First-principles data

Formula  Symmetry  Functional  Result
RuOs2Ir  P-6m2  DFT-r2SCAN  computed bandgap energy 0.00 eV
Ba4SbAsO  I4mm  r2SCAN+rVV10  ΔH$_f$ -1.81 eV atom⁻¹
hafnium cobalt phosphide Hf$_2$CoP  Pmmn  DFT-r2SCAN  volume 15.9 Å^3/atom
Si(CN2)2  Pn-3m  r2SCAN+D4  ρ$_{calc}$ 1.23 g/cc; decomposition energy (negative if stable) 251 meV per atom
InGa$_2$Se$_2$S  P1  r2SCAN+rVV10  exfoliation energy 14.9 meV/Å^2
strontium mercury iodide SrHgI  P4/nmm  r2SCAN+rVV10  ρ$_{calc}$ 6.72 g/cc; decomposition energy (negative if stable) 139 meV per atom; E$_{coh}$ per atom 2.50 eV atom⁻¹; electronic DOS g(E$_F$) 0.38 per eV per atom
LiMoAsO$_6$  R3  DFT-HSE06  computed bandgap energy 3.20 eV
Mg-In-Ga compound Mg$_2$InGa  P4/mmm  r2SCAN, for the best-conducting or the mean polarisation  ħω_p of the lowest plasmon (most conductive polarisation or polarisation average) 12.32 eV